vdW-DF-cx gives MoVS4 (space group P-6m2) (at 1 GPa) a density of states within about 0.2 eV of the Fermi level of 0.337 states/eV per atom, a spin polarisation near the Fermi level of -35.42 % and a largest spin moment on one atom of 0.735 μB.
PBEsol predicts that Ti2ZrC3 (space group I4/mmm) has a density of states within about 0.2 eV of the Fermi level of 0.142 states/eV per atom, a Drude plasma energy (mean over directions) of 2.836 eV, a Drude plasma energy (in the basal plane) of 2.778 eV, a Drude plasma energy (along c) of 2.949 eV, a resistivity times mean free path, ρλ (mean over directions) of 33.20 10⁻¹⁶ Ω m² and a resistivity times mean free path, ρλ (in the basal plane) of 34.08 10⁻¹⁶ Ω m².